SiI4 adsorbed on Si-terminated C54-TiSi2(111) / rev-vdW-DF2 / zero-point energy change on adsorption (ΔZPE) 0.01 eV / net adsorbate charge (Bader partitioning of the electron density) -0.13 e / Δφ on adsorption at 1.36 nm² per adsorbate -0.17 eV / largest harmonic frequency of the adsorbed species 380 cm⁻¹
CH3 adsorbed on Ni(111) / rev-vdW-DF2 / zero-point energy change on adsorption (ΔZPE) 0.09 eV / net adsorbate charge (Bader partitioning of the electron density) -0.28 e / Δφ on adsorption at 0.85 nm² per adsorbate -0.44 eV / largest harmonic frequency of the adsorbed species 2781 cm⁻¹
Ru(0001) with adsorbed CH3CH(CH3)CHC(CH3)CH3 / rev-vdW-DF2 / zero-point energy change on adsorption (ΔZPE) -0.06 eV / net adsorbate charge (Bader partitioning of the electron density) -0.20 e / Δφ on adsorption at 1.02 nm² per adsorbate -1.22 eV / largest harmonic frequency of the adsorbed species 3040 cm⁻¹
surface-bound SiBr4 on silicon-terminated tetragonal MoSi2(112) / rev-vdW-DF2 / zero-point energy change on adsorption (ΔZPE) 0.02 eV / net adsorbate charge (Bader partitioning of the electron density) -0.02 e / Δφ on adsorption at 1.24 nm² per adsorbate -0.21 eV / largest harmonic frequency of the adsorbed species 470 cm⁻¹
Mo(111) with adsorbed MoO2 / rev-vdW-DF2 / zero-point energy change on adsorption (ΔZPE) 0.04 eV / net adsorbate charge (Bader partitioning of the electron density) -1.50 e / Δφ on adsorption at 1.2 nm² per adsorbate 0.09 eV / largest harmonic frequency of the adsorbed species 551 cm⁻¹
Ir(111) with adsorbed CH3CH(CH3)OH / rev-vdW-DF2 / zero-point energy change on adsorption (ΔZPE) 0.02 eV / net adsorbate charge (Bader partitioning of the electron density) 0.10 e / Δφ on adsorption at 1.03 nm² per adsorbate -1.07 eV / largest harmonic frequency of the adsorbed species 3491 cm⁻¹
AlHI2 adsorbed on Al-terminated γ-TiAl(110) / rev-vdW-DF2 / zero-point energy change on adsorption (ΔZPE) 0.03 eV / net adsorbate charge (Bader partitioning of the electron density) -1.25 e / Δφ on adsorption at 1.37 nm² per adsorbate 0.35 eV / largest harmonic frequency of the adsorbed species 1262 cm⁻¹
SiCl3I on the Si-terminated (111) surface of NiSi2 / rev-vdW-DF2 / zero-point energy change on adsorption (ΔZPE) 0.02 eV / net adsorbate charge (Bader partitioning of the electron density) -0.03 e / Δφ on adsorption at 1.15 nm² per adsorbate -0.08 eV / largest harmonic frequency of the adsorbed species 577 cm⁻¹